Computed values

Task: estimate the PBEsol result for collapsed tetragonal CaFe2As2.
Answer: electronic DOS in a window of about ±0.2 eV centered on the Fermi energy 0.481 states/eV per atom

Task: estimate the PBE+D3(BJ) result for Mg3PbO4 (space group I4mm) (remark: doubtful: the cell is unstable against strain in DFT).
Answer: elastic modulus C11 240.5 GPa, elastic modulus C12 11.98 GPa, elastic modulus C13 3.30 GPa, elastic modulus C33 21.07 GPa and elastic modulus C44 0.51 GPa

Q: What does PBE0 give for monoclinic GaVSe4 (space group C2)?
A: The theoretical bandgap is 1.4 eV.

Task: estimate the SevenNet-0 (machine-learned potential) result for monoclinic Ge2Sb2Se2Te2S (space group Cm).
Answer: volume 30 Å^3/atom

Task: estimate the PBEsol result for alpha-cristobalite-like CO2(1 0 0) surface (6.0 Å thick film).
Answer: E_vac − E_CBM 3.6 eV

Q: What does PET-OMat-S (machine-learned potential) give for monoclinic SnGe2SeTe2 (space group Cm)?
A: The lowest ω_opt(Γ) (< 0 if imaginary) is 49.99 1/cm.

Q: What does r2SCAN give for monoclinic Sc3Al2N5 (space group C2/m) (remark: doubtful: it includes the strain energy of another functional's geometry)?
A: The enthalpy of formation is -1.8 eV/atom.

Task: estimate the PBE+D3(BJ) result for a nanosheet of monoclinic TiSnS4 (space group P2/m) (thickness 1 layer).
Answer: cleavage energy 0.4 J m⁻²

Q: What does r2SCAN+D3(BJ) give for a film, in (0001) orientation, of K (ca. 8 Å thick, outermost potassium exchanged for cesium)?
A: The electronic DOS in a window of about ±0.2 eV centered on the Fermi energy is 1.226 states/eV per atom.

Task: estimate the PET-OMat-S+D3(BJ) (machine-learned potential) result for monoclinic AgInCl4 (space group C2/m) (remark: without LO-TO splitting).
Answer: highest-frequency Γ mode without LO–TO splitting 280 1/cm

Q: What does revPBE give for orthorhombic HfTiO4(0 1 0) surface (space group P21212) (10.2 Å thick film)?
A: The E_vac − E_VBM is 6.5 eV.

Q: What does PBE give for Hf_Y in trigonal YScInN3 (space group P3m1) (substitution level 1/4)?
A: The theoretical largest eigenvalue gap in the neighborhood of the Fermi level is 1.057 eV and the theoretical E_gap (HOMO-LUMO) is 0.000 eV.

Task: estimate the HSE03 result for beta-PbO (space group Pbcm).
Answer: theoretical bandgap 2.8 eV
As measured, PbO (Pbcm) has a band gap of 2.8 eV (massicot).

Task: estimate the PBEsol result for Ga4AlP4As (space group Cm).
Answer: enthalpy of formation -0.4 eV/atom

Q: What does PBEsol give for Ni_P in rock-salt SnP (space group Fm-3m) (substitution level 1/16)?
A: The electronic DOS in a window of about ±0.4 eV centered on the Fermi energy is 0.339 states/eV per atom.

Task: estimate the r2SCAN result for orthorhombic Pt10AuAlAsP (space group Pmm2).
Answer: theoretical bandgap 0.0 eV

Q: What does LDA give for a nanosheet of rhombohedral SnBiSbTe4 (space group R3m) (2L)?
A: The cleavage energy is 0.3 J m⁻².

Q: What does PET-OMat-S (machine-learned potential) give for trigonal In2GaN3 (space group P3m1)?
A: The volume is 15 Å^3/atom.

Task: estimate the LDA result for a nanosheet of orthorhombic AlOCl (space group Pmmn) (3L).
Answer: theoretical smallest direct gap 5.735 eV

Task: estimate the HSE06@PBE result for scheelite-type ZrGeO4(0 0 1) surface (5.3 Å thick film).
Answer: E_vac − E_CBM 3.2 eV

Task: estimate the PBE result for the (110) surface of Co3Fe2Ni (space group Pmm2) (8.1 Å film) (remark: doubtful: it includes the strain energy of another functional's geometry).
Answer: γ_surf 2.4 J m⁻²

Q: What does LAK give for tetragonal CsSrBrCl2 (space group P4mm) (remark: doubtful: the cell and its end members may not have kept one structure)?
A: The energy of mixing ΔE_mix (reference states: CsSrCl3 and CsSrBr3, both in space group Cm) is -2.228 meV per atom.

Q: What does optB88-vdW give for C49 TiSi2 (space group Cmcm)?
A: The electronic DOS in a window of about ±0.2 eV centered on the Fermi energy is 0.273 states/eV per atom.

Q: What does HSEsol give for a nanosheet of monoclinic HfPtSSe3 (space group Pm) (2L)?
A: The theoretical bandgap is 1.0 eV.